DFT results

Q: What does DFT-HSE06 give for NiSrTeO6 (P312, no. 149)?
A: The electron effective mass m* is 2.11 m₀.

Q: What does DFT (LDA) give for a sheet of InSb3S6 (Cmc21) (2 layers)?
A: The electron effective mass m* is 0.28 m₀.

Q: What does DFT-HSE06 give for SrGeSe3 (C2/m)?
A: The electron effective mass m* is 0.24 m₀.

Q: What does r²SCAN+rVV10 give for PtSnHfS6 (P312, no. 149) (remark: doubtful)?
A: The electron effective mass m* is 1.01 m₀.

Task: estimate the OFR2 result for AuMgRbTe2 (Cmme, no. 67).
Answer: electron effective mass m* 0.36 m₀

Q: What does DFT-PBEsol give for Al4CdSb2As2Se (Pm, no. 6)?
A: The electron effective mass m* is 0.11 m₀.

Q: What does rSCAN give for Na4K2RbCsSe4 (I4mm, no. 107)?
A: The electron effective mass m* is 0.27 m₀.

Q: What does DFT-r2SCAN give for SnBa2Te3 (C2/c, no. 15) (remark: doubtful)?
A: The electron effective mass m* is 0.30 m₀.

Task: estimate the r²SCAN+D3(BJ) result for LaCuO3 (Pbcm).
Answer: electron effective mass m* 2.31 m₀

Task: estimate the DFT-PBEsol result for Ag3Sc3TeSe5 (P31m, no. 157).
Answer: electron effective mass m* 0.44 m₀

Q: What does DFT-r2SCAN give for Sc2Ba2O2Te3 (C2/m, no. 12)?
A: The electron effective mass m* is 0.55 m₀.

Q: What does DFT (LDA) give for Bi2Pb2S5 (P-3m1, no. 164)?
A: The electron effective mass m* is 0.22 m₀.

Q: What does DFT-PBEsol give for Zr2PdS6 (P-1)?
A: The electron effective mass m* is 0.36 m₀.

Q: What does WC give for HgZn3Te4 (Pmm2)?
A: The electron effective mass m* is 0.05 m₀.

Task: estimate the DFT-PBEsol result for HgMg3TeSe3 (R3m, no. 160).
Answer: electron effective mass m* 0.13 m₀

Q: What does vdW-DF-cx give for BiTeSeCl4 (P-1, no. 2) (remark: doubtful)?
A: The electron effective mass m* is 5.52 m₀.